Calculated properties

Calculations on molybdenum at a substitutional site (MoSi) (site 3 of 3) in open-framework silicon (Si24) (site fraction 1/36) with PBEsol+SOC yield a calculated max. energy gap near E_F of 0.204 eV and a calculated gap between the highest occupied and lowest unoccupied levels of 0.204 eV. When undoped Si (open-framework Si24, Cmcm) is measured, the band gap is 1.3 eV (quasidirect). With HSE, we obtain for Zn7CdS7Se (P3m1) a calculated max. energy gap near E_F of 1.826 eV and a calculated gap between the highest occupied and lowest unoccupied levels of 1.826 eV. Calculations on a neutral sulfur-site vacancy (v_{S}) (next to 1 Hf and 2 V) in SnVHf2S8 (P2/m) (36-site supercell) with r2SCAN+D3(BJ) yield a calculated max. energy gap near E_F of 0.278 eV and a calculated gap between the highest occupied and lowest unoccupied levels of 0.278 eV. Calculations on a bismuth atom occupying a titanium lattice site (BiTi) (site 3 of 3) in Ti3SiO8 (Pm) (site fraction 1/6) with HSE yield a calculated max. energy gap near E_F of 1.467 eV, a calculated gap between the highest occupied and lowest unoccupied levels of 1.135 eV, a total spin moment per cell of 1 μB and a largest local spin magnetic moment μ_spin of 0.169 μB. Calculations on wurtzite MgTe (P63mc) with PBEsol+D3(BJ) yield a calculated max. energy gap near E_F of 2.236 eV and a calculated gap between the highest occupied and lowest unoccupied levels of 2.236 eV. Experimentally, it has a band gap of 3.49 eV (β, wurtzite, direct). With HSE, we obtain for Mo substituting for In in zinc-blende InAs (F-43m) (1 in 16) a calculated max. energy gap near E_F of 0.649 eV and a calculated gap between the highest occupied and lowest unoccupied levels of 0.000 eV. Experiment gives undoped InAs (F-43m) a band gap of 0.35 eV (bulk). With DD-RSH-CAM, we obtain for Zr3S2Se4 (P3m1) a calculated max. energy gap near E_F of 1.026 eV and a calculated gap between the highest occupied and lowest unoccupied levels of 1.026 eV. With HSE, we obtain for MoMg3O6 (R3) a calculated max. energy gap near E_F of 3.873 eV and a calculated gap between the highest occupied and lowest unoccupied levels of 3.873 eV. With r²SCAN, we obtain for a neutral aluminum-site vacancy (VAl) (site 4 of 4) in Al5Ga2InN8 (Pmm2) (32-site supercell) a calculated max. energy gap near E_F of 2.370 eV and a calculated gap between the highest occupied and lowest unoccupied levels of 0.000 eV. Calculations on a magnesium atom occupying a silicon lattice site (MgSi) (site 4 of 11) in Ge3Si11 (Cm) (3.03% Mg-doped) with HSE yield a calculated max. energy gap near E_F of 0.735 eV and a calculated gap between the highest occupied and lowest unoccupied levels of 0.000 eV. With HSE06+D3(BJ), we obtain for Al3Ga4InSe8 (P3m1) a calculated max. energy gap near E_F of 1.741 eV and a calculated gap between the highest occupied and lowest unoccupied levels of 1.741 eV. Calculations on a neutral In interstitial in In5GaSe3S3 (P1) (36-atom cell) with rVV10 yield a calculated max. energy gap near E_F of 0.497 eV and a calculated gap between the highest occupied and lowest unoccupied levels of 0.000 eV. Calculations on zinc metasilicate (Ibam) with AM05 (remark: doubtful: a label or description may not fit the structure that was computed) yield a calculated max. energy gap near E_F of 3.693 eV and a calculated gap between the highest occupied and lowest unoccupied levels of 3.693 eV. With HISS, we obtain for a neutral S-on-Ga antisite (next to 1 Ga, 2 S and 1 Se) in a sheet of Ga2SeS (32-atom cell) (remark: doubtful) a calculated max. energy gap near E_F of 1.719 eV. With HSE, we obtain for a chlorine atom occupying an oxygen lattice site (ClO) in MgBa2B2O6 (R-3m) (site fraction 1/24) a calculated max. energy gap near E_F of 3.026 eV, a calculated gap between the highest occupied and lowest unoccupied levels of 2.610 eV, a total spin moment per cell of 1 μB and a largest local spin magnetic moment μ_spin of 0.142 μB. Calculations on Sr2GeO4 (Ama2) with GGA-PBEsol yield a calculated max. energy gap near E_F of 3.249 eV and a calculated gap between the highest occupied and lowest unoccupied levels of 3.249 eV.